Calculated properties

formula & symmetry & system & theory & remark & E_f [eV] \\
\hline
Ga5InN6 & P3m1 & neutral N vacancy (site 5 of 6), 48-atom cell, from the pure elements & PBE & - & 2.99 \\
In5PAs3Sb & Cm & neutral Sb-on-As antisite (site 1 of 3), 30-atom cell, from the pure elements & MACE-MPA-0 (machine-learned potential) & - & 0.36 \\
CuPt-ordered GaAs₀.₅Sb₀.₅ & - & neutral Vac_Ga defect (next to 3 As and 1 Sb), 28-atom cell, from the pure elements & PBE & - & 2.51 \\
Al₂As₄In₃Sb & Cm & neutral Vac_As defect (site 2 of 4), 30-atom cell, from the pure elements & r2SCAN & doubtful: it includes the strain energy of another functional's geometry & 2.65 \\
ordered Sn₀.₁₂₅Si₀.₃₇₅Ge₀.₅ & P4̄3m & neutral Siᵢ defect, 32-atom cell, from the pure elements & PET-OMat-S (machine-learned potential) & - & 3.16 \\
MgO₃Zn₂ & P3m1 & neutral Vac_O defect (site 5 of 6), 36-atom cell, from the pure elements & PBE & - & 4.27 \\
antifluorite sodium sulphide & - & neutral Vac_S defect, 48-atom cell, Na-rich & PBEsol & doubtful: it includes the strain energy of another functional's geometry & 0.74 \\
Ta2O5 & Cm & neutral O vacancy (site 8 of 11), 42-atom cell, O-rich & r2SCAN & - & 5.33 \\
C₅Hf₄Ta & I4/m & neutral Ta_Hf defect, 30-atom cell, from the pure elements & MACE-MPA-0 (machine-learned potential) & - & 0.60 \\
ordered ZnS₀.₇₅Se₀.₂₅ & P3m1 & neutral Vac_S defect (site 2 of 3), 32-atom cell, from the pure elements & PBEsol+D3 & doubtful: it includes the strain energy of another functional's geometry & 4.34 \\
ordered In₀.₆Al₀.₄P & Cm & neutral Vac_Al defect (site 2 of 2), 30-atom cell, from the pure elements & SevenNet-0 (machine-learned potential) & - & 3.63 \\
ordered Mg₀.₅Cd₀.₅Se & R3m & neutral Vac_Se defect (next to 3 Cd and 1 Mg), 28-atom cell, from the pure elements & PBE+D3 & doubtful: it includes the strain energy of another functional's geometry & 2.78 \\